PET-OMAD-S (machine-learned potential) gives La3ScGe3 (space group P-6m2) (remark: doubtful: it relaxed to a cell whose proportions differ from the given one's by over 8%) an incompressibility of 55 GPa.

DFT (PBE) gives a neutral vacancy on the C sublattice in Ti2CN (space group P4/mmm) (vs. pure elements, 32 atoms/cell) an E_f of 0.7 eV.

PET-OMat-S+D3(BJ) (machine-learned potential) predicts that the (001) surface of karrooite (MgTi2O5) (15.2 Å thick layer) has a surface energy of 1.4 J/m^2.

DFT (r2SCAN) predicts that the HfSnO4(010) surface (space group P2_1/c) (4.8 Å thick layer) has a surface energy of 1.5 J/m^2.